DFT-HSE06 run on quartz (silicon(IV) oxide) (space group P3221, No. 154), Al(Si)–Al(Si), -1 charge state, S = 1/2, symmetry close to C1 finished: combined contribution of all aluminum atoms to the net spin magnetisation = -0.01 electrons, combined contribution of all oxygen atoms to the net spin magnetisation = 1.01 electrons, combined contribution of all silicon atoms to the net spin magnetisation = 0.00 electrons